Task: estimate the PBEsol result for TaTiRe2 (P2/m, monoclinic) (-1% biaxial strain in the (001) plane).
Answer: density of states within about 0.2 eV of the Fermi level 0.503 states/eV per atom, energy relative to the unstrained cell 4.205 meV/atom and mean in-plane stress, positive in tension -4.428 GPa